orthorhombic GaSeBr (Pnnm); r2SCAN+rVV10; V/N: 27.4 Å^3/atom
rhombohedral Ba2CdO2S (R3m); r2SCAN meta-GGA; O p-orbital contribution to the top of the valence band: 86 %
tetragonal LaAu2InSi (I4mm); r2SCAN meta-GGA; V/N: 21.9 Å^3/atom
monoclinic CrTiO4 (P2/c); DFT (PBE); density: 4.54 g/cm3; decomposition energy ΔEd (compound minus competing phases): 81 meV per atom; cohesion energy: 6.05 eV atom⁻¹; density of states at the Fermi energy: 0.40 per eV per atom
monoclinic MnO(SeO4) (C2/c); r2SCAN+U; theoretical lowest direct bandgap: 0.88 eV
orthorhombic CsTaS3 (Cmc21); DFT (PBE); net spin moment: 0.00 Bohr magnetons per atom
orthorhombic SrAuO2I (Cmcm); HSE06 hybrid DFT; V/N: 23.2 Å^3/atom
trigonal Tl2MnPt3S6 (P-3m1); r2SCAN meta-GGA; theoretical energy gap: 0.61 eV
tetragonal PbSn3O4 (P4/nmm); r2SCAN meta-GGA; density: 6.89 g/cm3; decomposition energy ΔEd (compound minus competing phases): 78 meV per atom; cohesion energy: 4.32 eV atom⁻¹
orthorhombic NbMoSe2I2 (Imm2); r2SCAN+rVV10; maximum local magnetic moment: 0.41 μ_B; μ_0M_s: 0.00 T; energy of the lowest non-ferromagnetic order relative to the ferromagnetic state: -1 meV per magnetic atom
Ba3SiO3 (P4/nbm); r2SCAN meta-GGA; density: 5.31 g/cm3; cohesion energy: 5.26 eV atom⁻¹
monoclinic Na2Tl10O5Cl2 (P2/m); r2SCAN+rVV10; formation energy per atom: -0.94 eV atom⁻¹
trigonal SrSi3N4 (P31c); r2SCAN meta-GGA; theoretical energy gap: 2.36 eV
Na5MgSiAs (Pmmn); DFT (PBE); density: 2.03 g/cm3; decomposition energy ΔEd (compound minus competing phases): 21 meV per atom; cohesion energy: 2.03 eV atom⁻¹; density of states at the Fermi energy: 0.00 per eV per atom
tetragonal LaPtGe (I41md); r2SCAN meta-GGA; r2SCAN resistivity of a square wire of width 8 nm at 300 K: 133.9 micro-ohm cm
Mn2V2O7 (P-31m); r2SCAN+U; density: 3.27 g/cm3; decomposition energy ΔEd (compound minus competing phases): 17 meV per atom; vs expt.: Mn2V2O7 (thortveitite type, C2/m): density = 3.79 g/cm³ (pycnometry)
tetragonal Li2CuInAs2 (I-42d); r2SCAN+rVV10; density: 5.23 g/cm3; decomposition energy ΔEd (compound minus competing phases): 32 meV per atom; cohesion energy: 3.16 eV atom⁻¹
tetragonal Fe2F7 (I4/mmm); r2SCAN+U; density: 3.55 g/cm3
BHS2 (P21/c), no spin; r2SCAN+rVV10; V/N: 17.8 Å^3/atom
tetragonal BaTi2As2O (P4/mmm); r2SCAN meta-GGA; density: 5.48 g/cm3; decomposition energy ΔEd (compound minus competing phases): -34 meV per atom; cohesion energy: 5.15 eV atom⁻¹; density of states at the Fermi energy: 0.08 per eV per atom
orthorhombic RuBeSi (Fdd2); DFT (PBE); net spin moment: 0.00 Bohr magnetons per atom
rhombohedral TlLu2Cl7 (R3); HSE06 hybrid DFT; theoretical energy gap: 5.56 eV
orthorhombic MgPH2Br (Pmm2); G0W0@r2SCAN; theoretical direct–fundamental quasiparticle gap difference (G₀W₀, electron–hole interaction neglected): 0.00 eV
tetragonal Y3Co4Si11 (P4mm); r2SCAN meta-GGA; V/N: 14.9 Å^3/atom
hexagonal KMnH3 (P63/mmc); r2SCAN meta-GGA; theoretical energy gap: 0.00 eV
orthorhombic RbBaInTe3 (Cmcm); DFT (PBE); density: 4.41 g/cm3; decomposition energy ΔEd (compound minus competing phases): 25 meV per atom; cohesion energy: 3.09 eV atom⁻¹
tetragonal BiCdO2I (I4mm); r2SCAN+D4; V/N: 20.5 Å^3/atom
V2SiO7 (I-4); DFT (PBE); theoretical lowest direct bandgap: 3.27 eV
orthorhombic YCrB4 (Cmmm), non-spin-polarized; r2SCAN meta-GGA; formation energy per atom: -0.65 eV atom⁻¹
orthorhombic KTb2CuSe4 (Cmcm); DFT (PBE) (remark: 4f moments left out); net spin moment: 0.00 Bohr magnetons per atom
orthorhombic K2PdRuO6 (Imma); HSE06 hybrid DFT; bandgap calculated with the HSE06 hybrid functional: 0.38 eV
triclinic (POBr3)(P4O8) (P1); r2SCAN+D4; V/N: 19.0 Å^3/atom